DFT results

According to r2SCAN ΔSCF on r2SCAN+rVV10 geometries, a C atom (in C16H42N4Zr; bonded to 2 H, N and C; one of 8 alike) of reacted Zr(NEt2)4 (turned into C16H42N4Zr (with H2 from the slab, on O)) on (101) face of alpha-cristobalite SiO₂ carrying 4.9 hydroxyls per square nanometre as single silanols (coverage 0.61 per nm²) (remark: not checked against measurements; other products may be lower) has a core-level C 1s binding-energy shift (relative to C bonded to 2 H, N and C in gaseous Zr(NEt2)4, a mean over 8 such atoms) of 0.96 eV, an initial-state part of the C 1s shift (relative to C bonded to 2 H, N and C in gaseous Zr(NEt2)4, a mean over 8 such atoms) of 1.56 eV and a final-state (screening) part of the C 1s shift (relative to C bonded to 2 H, N and C in gaseous Zr(NEt2)4, a mean over 8 such atoms) of -0.60 eV.